Simulation summary

MACE-MPA-0 (machine-learned potential) run on CoAuCu (space group P3m1, trigonal) finished: lowest optical phonon at the zone centre (negative if imaginary) = 67.69 cm⁻¹
PET-OMat-S (machine-learned potential) run on RbK₂ScCl₆ (space group R3̄, rhombohedral) finished: bulk modulus = 15 GPa
PET-OMat-S (machine-learned potential) run on InAl₃P₂Sb₂ (space group R3m, rhombohedral), under biaxial strain of +1.5% in the (0001) plane, other dimensions fixed finished: energy relative to the unstrained cell = 4.965 meV/atom, mean in-plane stress, positive in tension = 1.923 GPa
PET-OMat-S (machine-learned potential) run on ScTiSi (space group P4/nmm, tetragonal) finished: formation energy = -0.69 eV/atom
HSE06 run on Ca₃MgO₄ (space group Cmmm, orthorhombic) finished: theoretical smallest direct gap = 5.622 eV
r2SCAN+D4 run on Rb₂Li₂ThO₄ (space group C2/m, monoclinic) finished: electron effective mass = 0.53 m_e
LDA run on Sc6Sn2N (space group Fm-3m) finished: theoretical band gap = 0.00 eV
HSE06 run on c-Zr₃N₄ finished: lowest optical phonon at the zone centre (negative if imaginary) = 131.8 cm⁻¹
LDA run on Mg₂Cd₃S₅ (space group Imm2, orthorhombic), +1% equibiaxial strain in (100) finished: energy relative to the unstrained cell = 1.344 meV/atom, mean in-plane stress, positive in tension = 0.917 GPa
rMS-RPBEl run on In₂Ga₃P₃Bi₂ (space group R3m, rhombohedral) finished: volume = 27.4 Å³/atom
LDA run on AuBS₂ (space group I4̄2d, tetragonal) finished: electron effective mass = 0.24 m_e
MS2 run on BaCaAg₂Sn₂ (space group C2, monoclinic) (remark: doubtful: it includes the strain energy of another functional's geometry) finished: energy of mixing from BaAgSn and CaAgSn in the Imm2 structure = 15.55 meV/atom